First-principles data

When the (110) facet of PtNiSi$_{2}$ in P4mm, No. 99 (6.9 Å film) is calculated with PET-OMat-S (machine-learned potential), the surface energy σ is 0.73 J/m².

Experimentally, CaS (Fm-3m) has a band gap of 4.4 eV (indirect). We ran r²SCAN on rock-salt CaS in Fm-3m and found that its calculated bandgap is 2.74 eV.

When $\mathrm{V_{Sn}}$[0] in GeSi$_{2}$C$_{2}$Sn in P3m1, No. 156 (24-atom cell) is calculated with GGA-PBEsol, the density of states within about 0.4 eV of the Fermi energy is 0.231 states/eV per atom.

We ran r2SCAN+rVV10 on the (001) facet of IrCoSi$_{2}$ in P2$_{1}$, No. 4 (13.9 Å film) and found that its vacuum work function is 4.71 eV.

When $\mathrm{Al_{Si}}$ (site 1 of 3) in SnGe$_{2}$Si$_{3}$N$_{8}$ in Pm, No. 6 (1 in 6) is calculated with r²SCAN, the net spin magnetization integrated over the cell is 1 Bohr magnetons and the highest spin magnetic moment among all atomic sites is 0.230 Bohr magnetons.

We ran r²SCAN on ordered Hf$_{0.5}$Zr$_{0.5}$C in R$\bar{3}$m, No. 166 (remark: doubtful: the k-mesh, or the interpolation on it, may be too coarse) and found that its density of states within about 0.4 eV of the Fermi energy is 0.079 states/eV per atom.

When $\mathrm{Pb_{Al}}$ in Mo$_{3}$AlC$_{2}$ in P6$_{3}$/mmc, No. 194 (12.5% Pb) is calculated with r²SCAN (remark: doubtful: the cells may differ in a second way, such as a distortion that only some of them made, so their differences needn't come from the stated change), the a-axis length is 3.067 Å, the cell parameter along the c axis is 18.47 Å, the mean distance between the dopant and its 12 nearest neighbours is 3.010 Å and the per-atom volume change ΔV/V$_{0}$ is 0.958 %.

We ran HSE06@PBE on the (010) facet of SnGe$_{2}$C$_{3}$ in Imm2, No. 44 (20.0 Å film, hydrogen-capped) and found that its E$_{vac}$ − E$_{VBM}$ is 4.73 eV.

We ran GGA-PBEsol on a neutral Ge vacancy (site 3 of 3) in Sn5SiGe6 in P31m (36-atom cell, from the pure elements) (remark: doubtful: it includes the strain energy of another functional's geometry) and found that its defect formation energy is 2.14 eV.

We ran WC on $\mathrm{Ge_{Al}}$ in a sheet of AlN (aluminium nitride) (1 in 16) (remark: doubtful: the k-mesh, or the interpolation on it, may be too coarse) and found that its calculated widest band gap in the vicinity of the Fermi level is 3.417 eV.

When the (11-20) surface of PbSnSSe in R3m (12.6 Å film) is calculated with WC, the surface energy σ is 0.41 J/m².

When an ultrathin sheet of alpha-dibismuth triselenide (1 layer) is calculated with SevenNet-0 (machine-learned potential) (remark: doubtful: it includes the strain energy of another functional's geometry), the E$_{form}$ is -0.40 eV/atom.

When $\mathrm{P_{S}}$ in a sheet of Al$_{4}$Te$_{2}$SeS (1 in 4) is calculated with GGA-PBEsol (remark: doubtful: the k-mesh, or the interpolation on it, may be too coarse), the substitution energy E$_{sub}$ is 1.80 eV.

When an ultrathin sheet of PAsO$_{4}$ in Pnma, No. 62 (2 layers) is calculated with HSE06@PBE, the E$_{vac}$ − E$_{VBM}$ is 10.04 eV.

When a (010)-oriented slab of ZrSiN$_{2}$F$_{2}$ (about 7 Å thick (on the ordered crystal's own axes), with H for the outermost F) is calculated with HSE06@PBE, the conduction band minimum below the vacuum level is 2.43 eV.

We ran PET-OMAD-S (machine-learned potential) on TiVSi$_{4}$ in F222, No. 22 and found that its atomic volume is 13.1 Å³/atom.